First-principles data

* amorphous-phase SiO₂, θ(F) = 4.1 nm⁻², ligand transfer F* + In(CH3)3 → CH3* + InF(CH3)2, which hands CH3 to a top Si atom (originally bonded to 3 O and 1 F), periodic surface cell, 1.45 nm² in area: r2SCAN+rVV10 (remark: this method missed its lab check on barriers; one patch of a glass that a learned potential made; the surface is metastable, as it has a lower form) intrinsic activation energy (relative to the adsorbed reactant) 1.29 eV, transition state energy with respect to the separated reactants 0.58 eV, reverse barrier from the adsorbed products 1.27 eV, effective barrier including desorption, defined as the largest rise from any state to a later state 1.29 eV
* H-Si(111) surface with each top Si atom singly terminated, etch step (*Si)3Si(CH3) + HF(g) → (*Si)2SiF(CH3) + *SiH (HF breaking the Si-Si back bond), simulation box with 1.15 nm² in-plane area: r2SCAN+rVV10 (remark: this method missed its lab check on barriers; a lower path may exist) energy barrier from the adsorbed reactants to the transition state 1.97 eV, TS energy relative to isolated reactants 1.80 eV, backward activation energy E_a,b 2.01 eV
* β-Si₃N₄(0001) with NH₂ at 6.0 × 10¹⁴ cm⁻² and NH at 6.0 × 10¹⁴ cm⁻², reaction N-SiMe(NMe2)2* + NH3 → N-SiMe(NH2)(NMe2)* + HNMe2 (co-reactant's ligand exchange; following N-H* + SiMe(NMe2)3 → N-SiMe(NMe2)2* + HNMe2; the grafted Si is bonded to one NH of the surface), simulation box cross-sectional area: 1.50 nm2: HSE06-D3(BJ)//r2SCAN+rVV10 with a CCSD(T) cluster correction (remark: r2SCAN+rVV10 missed its lab check on barriers) E_a (from the adsorbed state) 1.80 eV, TS energy relative to isolated reactants 1.41 eV, reverse barrier from the adsorbed products 1.73 eV
* (100) crystal plane of beta-phase ZrF₄, as a surface, ligand transfer F* + AlCl(CH3)2 → CH3* + AlFCl(CH3), which hands CH3 to a top Zr atom (originally bonded to 6 F; already with 2 CH3 in place of as many F), periodic surface cell, 1.54 nm² in area: RPBE//r2SCAN+rVV10 (remark: r2SCAN+rVV10 missed its lab check on barriers; a higher saddle may lie on the way; a lower path may exist; the barrier may be largely the molecule's release from another site; the saddle may be that of another motion) intrinsic activation energy (relative to the adsorbed reactant) 1.73 eV, transition state energy with respect to the separated reactants 1.66 eV